Calculated properties

| Formula | Symmetry | Case | Method | Remark | Result |
|---|---|---|---|---|---|
| Ti2CoNiSi2 | No. 26 | (010) face, 20.7 Å thick layer | r²SCAN | - | DOS near E_F (about ±0.2 eV) 0.740 states/eV per atom |
| TaWS2Se2 | Cm | sheet, 1 layer | TM | - | DOS near E_F (about ±0.2 eV) 0.472 states/eV per atom |
| MnFe2PdNi2 | - | (110)-oriented slab, ~7 Å thick, indexed on the ordered crystal's axes, outermost Mn replaced by Co | r²SCAN | - | DOS near E_F (about ±0.2 eV) 0.742 states/eV per atom; spin polarization P close to the Fermi level -61.96 %; largest local magnetic moment (spin contribution) 3.578 Bohr magnetons |
| Ru3Pt2Ni | No. 8 | (010) face, 5.4 Å thick layer | r²SCAN | - | DOS near E_F (about ±0.2 eV) 1.101 states/eV per atom; spin polarization P close to the Fermi level -2.34 %; largest local magnetic moment (spin contribution) 1.517 Bohr magnetons |
| ScGeTe4 | No. 36 | 2D slab, 1 ML | LDA | - | DOS near E_F (about ±0.2 eV) 0.430 states/eV per atom |
| Ti5Sb | No. 65 | (010) face, 13.0 Å thick layer | LDA | - | DOS near E_F (about ±0.2 eV) 1.662 states/eV per atom |
| Hf2CBi | No. 194 | (11-20) face, 8.5 Å thick layer | HSE06 | doubtful | DOS near E_F (about ±0.2 eV) 0.349 states/eV per atom |
| Ca3Pt4Ga2 | C2/m | - | r²SCAN | doubtful | DOS near E_F (about ±0.2 eV) 0.440 states/eV per atom |